ordered Cd0.2Hg0.8S (R3m, no. 160), -2.4% biaxial strain in the (0001) plane, other dimensions held | PBEsol | mean nearest-neighbor separation 2.492 angstrom | distance from sulfur to the closest atom in its first coordination shell 2.484 angstrom | largest S–ligand distance in the first coordination shell 2.507 angstrom